DFT results

crystal  symmetry  case  method  volume [Å³/atom]
Mg2Si2PSbAs2  C2, no. 5  +1.5% biaxial strain in the (001) plane  MACE-MPA-0 (machine-learned potential)  25